| compound | case | functional | remark | result |
|---|---|---|---|---|
| amorphous ZnSnO3 | reaction Zn-O + H2 → Zn-H + H-O of one molecule with one Zn-O bond, at one 1.88 Å bond picked for a low product, with the attacked Zn bonded to 4 O, and the leaving O to 3 Zn at angles of 97° and 101° to the bond, in the product | r²SCAN+rVV10 | a learned potential made the glass; other bonds change too; reducing the cations instead may be far more favourable; the molecule falls apart with no barrier | atoms-in-molecules (AIM) charge on the Zn undergoing attack 1.17 e; AIM charge on the departing oxygen atom -1.29 e; partial charge (Bader) on the attacking H of the molecule -0.38 e; transferred-H Bader charge 0.58 e |
| vitreous Zn2SiO4 | reaction Zn-O + HCl → Zn-Cl + H-O of one molecule with one Zn-O bond, at one 1.87 Å bond picked as typical, with the attacked Zn bonded to 4 O, and the leaving O to 1 Si and 2 Zn at angles of 111° and 127° to the bond, before the molecule comes | r²SCAN+rVV10 | a learned potential made the glass | atoms-in-molecules (AIM) charge on the Zn undergoing attack 1.36 e; AIM charge on the departing oxygen atom -1.45 e |